Within vdW-DF-cx, a neutral Se vacancy (site 1 of 2) in W2MoS4Se2 (space group P3m1) (36-atom cell) is found to have a calculated energy gap between occupied and unoccupied states of 0.176 eV.
Within HSE06, the SnSi₅(11-20) surface (space group P3m1, #156) (H-terminated 6.0 Å slab) is found to have a calculated min. direct gap of 2.140 eV.